Task: estimate the N12 result for Sc₂Cu₂S₂TeSe in Cm.
Answer: cell volume per atom 19.9 Å^3/atom